Computed values

r²SCAN predicts that CsTa₁₄W₂Si₁₆N₄₀ (Amm2) has a theoretical density of 7.08 g/cm³, a decomposition energy (negative if stable) of 36 meV/atom, a cohesion energy of 6.63 eV/atom and an electronic density of states at the Fermi level N(E$_F$) of 0.13 per eV per atom.

r²SCAN predicts that tetragonal NaBa$_2$La(CN$_2$)$_4$ (P422, no. 89) has a rigidity modulus of 30 GPa and an E-modulus of 78 GPa.

r²SCAN predicts that Ta2MnCo5B2 (P4/mbm) has a magnetization M of 0.80 μB/atom.

r²SCAN gives orthorhombic Ni$_6$IrZn$_3$Ga$_2$ (Pmmm, no. 47) a bulk modulus B$_0$ of 191 GPa.